O$_7$Tl$_4$V$_2$ [#164] by r2SCAN+rVV10, averaged at 300 K => mean hole mass 0.67 mₑ
NaAuF2 [R-3m] by r2SCAN, averaged at 300 K => mean hole mass 0.94 mₑ
ZnAs2 [P21/c] by a calculation of effective masses (r2SCAN on HSE06's structure, without spin-orbit coupling) => mean hole mass 0.32 mₑ, density-of-states mass of the electrons 0.17 mₑ, electron mass in the lightest direction 0.10 mₑ, electron mass in the heaviest direction 0.29 mₑ, electrons' distance to the next band at their edge 0.58 eV, density-of-states mass of the holes 0.80 mₑ; vs experiment: hole mass 2.45 m_e (monoclinic), electron mass 0.35 m_e (monoclinic)
sulvanite-type Cu$_3$Se$_4$Ta [#215] by r2SCAN, averaged at 300 K => mean hole mass 0.83 mₑ
As$_2$GeMg [#122] by a calculation of effective masses (r2SCAN on HSE06's structure, without spin-orbit coupling) => mean hole mass 0.38 mₑ, density-of-states mass of the electrons 0.11 mₑ, electron mass in the lightest direction 0.11 mₑ, electron mass in the heaviest direction 0.12 mₑ, electrons' distance to the next band at their edge 0.43 eV, density-of-states mass of the holes 0.39 mₑ
LiMg$_4$Sb$_3$ [#166] by r2SCAN, averaged at 300 K => mean hole mass 0.40 mₑ
AgAs$_2$CaFe [#14] by r2SCAN, averaged at 300 K => mean hole mass 0.47 mₑ
BaMn2Sb2 [I4/mmm] by r2SCAN+rVV10, averaged at 300 K => mean hole mass 0.80 mₑ
AcHMgSn [#156] by r2SCAN+rVV10, averaged at 300 K => mean hole mass 0.91 mₑ
InGaS3 [P-3m1] by r2SCAN+rVV10, averaged at 300 K => mean hole mass 1.75 mₑ
CrLiSe$_6$Sn$_2$ [#12] by r2SCAN+rVV10, averaged at 300 K => mean hole mass 0.91 mₑ
Sb2S2BrCl [Pmc21] by a calculation of effective masses (r2SCAN on HSE06+D3's structure, without spin-orbit coupling) => mean hole mass 0.74 mₑ, density-of-states mass of the electrons 1.79 mₑ, electron mass in the lightest direction in r2SCAN 0.28 mₑ, electron mass in the heaviest direction 1.98 mₑ, electrons' distance to the next band at their edge 0.41 eV, density-of-states mass of the holes 1.13 mₑ
HfSSe$_2$ [#11] by a calculation of effective masses (r2SCAN on HSE06+D3's structure, without spin-orbit coupling) => mean hole mass 1.02 mₑ, density-of-states mass of the electrons 1.32 mₑ, electron mass in the lightest direction 0.10 mₑ, electron mass in the heaviest direction 6.01 mₑ, electrons' distance to the next band at their edge 0.35 eV, density-of-states mass of the holes 2.78 mₑ
SrHfSeS2 [Pnma] by r2SCAN+rVV10, averaged at 300 K => mean hole mass 0.51 mₑ
HNa$_2$SbSr [#51] by r2SCAN+rVV10, averaged at 300 K => mean hole mass 0.31 mₑ
GeMn$_3$Te$_4$ [#166] by r2SCAN+rVV10, averaged at 300 K => mean hole mass 0.40 mₑ
Sb$_2$Te$_3$ [#12] by r2SCAN, averaged at 300 K => mean hole mass 0.17 mₑ; vs experiment: Sb2Te3 (R-3m): hole mass 0.34 m_e (lower valence band, pocket principal axis m2)
SiI2 [P-3m1] by r2SCAN+D4, averaged at 300 K => mean hole mass 1.00 mₑ
Li$_5$O$_6$Re [#151] by r2SCAN, averaged at 300 K => mean hole mass 4.99 mₑ
CaH$_4$O$_2$Y$_2$ [#44] by r2SCAN, averaged at 300 K => mean hole mass 0.69 mₑ
BiO$_4$Ta [#15] by r2SCAN, averaged at 300 K => mean hole mass 0.81 mₑ
Na$_5$O$_5$Ta [#15] by r2SCAN, averaged at 300 K => mean hole mass 10.43 mₑ
OSn [#64] by r2SCAN+rVV10, averaged at 300 K => mean hole mass 0.80 mₑ
O$_4$Tl$_2$W [#164] by a calculation of effective masses (r2SCAN on HSE06's structure, without spin-orbit coupling) => mean hole mass 2.49 mₑ, density-of-states mass of the electrons 3.56 mₑ, electron mass in the lightest direction 1.01 mₑ, electron mass in the heaviest direction 1.45 mₑ, electrons' distance to the next band at their edge 0.39 eV, density-of-states mass of the holes 6.93 mₑ
double perovskite AgAsCl$_6$Cs$_2$ [#225] by r2SCAN, averaged at 300 K => mean hole mass 0.487 mₑ
In$_4$S$_4$SeZn [#160] by r2SCAN+rVV10, averaged at 300 K => mean hole mass 0.67 mₑ
KLaO2 [R-3m] by r2SCAN, averaged at 300 K => mean hole mass 3.15 mₑ
Bi$_2$IrRhZr$_2$ [#115] by r2SCAN+D4, averaged at 300 K => mean hole mass 0.56 mₑ
LiCaFeAs2 [P2/m] by r2SCAN, averaged at 300 K => mean hole mass 0.63 mₑ
Cl$_5$CuLi$_4$ [#160] by r2SCAN+rVV10, averaged at 300 K => mean hole mass 2.45 mₑ
ISbTe [#216] by r2SCAN+rVV10, averaged at 300 K => mean hole mass 2.28 mₑ
Zn5Zr2Se4Cl10 [P2] by a calculation of effective masses (r2SCAN on HSE06+D3's structure, without spin-orbit coupling) => mean hole mass 0.97 mₑ, density-of-states mass of the electrons 4.09 mₑ, electron mass in the lightest direction 1.91 mₑ, electrons' distance to the next band at their edge 0.05 eV, density-of-states mass of the holes 1.09 mₑ, hole mass in the lightest direction 0.40 mₑ